{"formula": "m-ZrO2", "case": "pair made of an O-site vacancy and a Cl substitutional on O (V_O–Cl_O), most stable geometry for each charge state", "xc": "DD-r²SCAN", "remark": "not checked against measurements", "Ω_rel for q = +2 with E_F at the valence-band maximum [Å3]": 1.0, "defect relaxation volume in charge state +2 at E_F = E_CBM [Å3]": 1.6}
{"formula": "Si", "case": "F interstitial (F_i), most stable geometry for each charge state", "xc": "DD-r²SCAN", "Ω_rel for q = -1 with E_F at the valence-band maximum [Å3]": 5.7, "defect relaxation volume in charge state -1 at E_F = E_CBM [Å3]": 8.4, "gradient of formation energy against tensile biaxial strain, (001) plane, charge -1, p-type limit (E_F at VBM) [meV/%]": -44, "rate of change of formation energy with axial tensile strain, stress applied along [110] only, charge -1, electron chemical potential at the valence band maximum [meV/%]": -21}
{"formula": "ScAl", "sg": "#221", "case": "F diffusing interstitially, highest-energy TS for 3D migration, F coordination: 1 Al + 2 Sc", "xc": "DFT-r2SCAN", "remark": "rough, from a coarse k-mesh", "relaxation volume [Å3]": 16.3}
{"formula": "CuAu-I ordered InGaAs2", "sg": "P-4m2", "case": "interstitial C, an ordered alloy, in the lowest form on its migration path", "xc": "DFT-HSE06", "remark": "a rival form or path lies close; not checked against measurements", "Ω_rel for q = +2 with E_F at the valence-band maximum [Å3]": 19.5, "defect relaxation volume in charge state +2 at E_F = E_CBM [Å3]": 52.8}
{"formula": "Ta2Si", "sg": "I4/mcm", "case": "off-center O on Si's site", "xc": "DFT-r2SCAN", "relaxation volume in a 192-site supercell [Å3]": -1.1, "shortest defect–Ta distance [angstrom]": 2.00, "O defect-atom offset from the site center, Δr [angstrom]": 1.05, "Bader net charge of the oxygen atom forming the defect [e]": -1.32}
{"formula": "monoclinic HfO2", "sg": "P21/c", "case": "C on O's site next to interstitial Cu, in its lowest form at each charge", "xc": "DFT-r2SCAN", "remark": "not checked against measurements", "defect relaxation volume for q = 0 [Å3]": 11.5}
{"formula": "C", "sg": "Fd-3m", "case": "Se on C's site, in its lowest form at each charge", "xc": "DFT-HSE06", "defect relaxation volume for q = 0 [Å3]": 12.8, "dE_f/dε for biaxial strain in the (001) plane, tension positive, q = 0 [meV/%]": -663, "strain derivative of the defect formation energy for uniaxial stress along [110] (tensile strain positive), charge state 0, minimum over defect orientations [meV/%]": -446, "maximum ∂E_form/∂ε over orientations, uniaxial tension along [110] with lateral relaxation, charge state 0 [meV/%]": -210}
{"formula": "β-Si3N4", "case": "pair made of the O interstitial and a C substitutional on N (O_i–C_N), most stable geometry for each charge state", "xc": "DD-r²SCAN", "remark": "not checked against measurements", "defect relaxation volume for q = 0 [Å3]": 4.9}
{"formula": "argutite (GeO2)", "case": "pair made of the H interstitial and an As substitutional on Ge (H_i–As_Ge), most stable geometry for each charge state", "xc": "DFT-HSE06", "remark": "the pair may not be bound; not checked against measurements", "Ω_rel for q = +2 with E_F at the valence-band maximum [Å3]": 3.3, "defect relaxation volume in charge state +2 at E_F = E_CBM [Å3]": 20.2, "gradient of formation energy against tensile biaxial strain, (001) plane, charge +2, p-type limit (E_F at VBM) [meV/%]": -96, "strain derivative of the defect formation energy for uniaxial stress along [100] (tensile strain positive), charge state +2, E_F at the VBM, minimum over defect orientations [meV/%]": -64, "upper limit over orientations of the formation energy vs. tensile strain slope, uniaxial stress along [100], charge +2, Fermi energy at the valence band edge [meV/%]": 11}
{"formula": "L12 Al3Sc", "case": "Cd substitutional on Al (Cd_Al)", "xc": "DFT-PBEsol", "remark": "not checked against measurements", "relaxation volume [Å3]": 5.0, "biaxial strain coefficient of the defect formation energy ((001) plane, tensile positive), lowest value over all orientations [meV/%]": -55, "max. slope of formation energy vs. (001) in-plane biaxial tensile strain across orientational variants of the defect [meV/%]": -40, "minimum ∂E_form/∂ε over orientations, uniaxial tension along [100] with lateral relaxation [meV/%]": -23, "rate of change of the formation energy with uniaxial-stress tensile strain along [100], highest value over orientations [meV/%]": -10}
{"formula": "wurtzite AlN", "sg": "P63mc", "case": "Mo on Al's site, in its lowest form at each charge", "xc": "DD-r²SCAN", "remark": "the spin is unsure; not checked against measurements", "defect relaxation volume for q = 0 [Å3]": 5.8, "dE_f/dε for biaxial strain in the (001) plane, tension positive, q = 0 [meV/%]": -211, "strain derivative of the defect formation energy for uniaxial stress along [100] (tensile strain positive), charge state 0, minimum over defect orientations [meV/%]": -88, "maximum ∂E_form/∂ε over orientations, uniaxial tension along [100] with lateral relaxation, charge state 0 [meV/%]": -69}
{"formula": "CsCl-type RuAl", "case": "Cr substitutional on Ru (Cr_Ru)", "xc": "RPBE", "remark": "not checked against measurements", "relaxation volume [Å3]": 1.6, "solute local moment [μ_B]": 2.7, "defect-induced magnetic moment change ΔM [μ_B]": 2.1, "strain derivative of the formation energy under tensile biaxial strain in the (001) plane [meV/%]": -20, "dE_f/dε (uniaxial stress ∥ [100], tensile ε > 0) [meV/%]": -7}